DFT results

When ordered In0.5Ga0.5S0.5Se0.5 in R3m is calculated with MACE-MPA-0+D3(BJ) (machine-learned potential), the G_H is 19.23 GPa, the Hill-averaged Young's modulus is 48.34 GPa, the elastic tensor component C11 is 74.00 GPa, the elastic tensor component C12 is 29.12 GPa, the elastic tensor component C13 is 10.92 GPa and the elastic tensor component C33 is 56.23 GPa.
As measured, GeO2 (rutile, P42/mnm) has a band gap of 4.6 eV. We ran PBEsol0 on GeO2 in P63/mmc and found that its computed band gap E_g is 5.60 eV.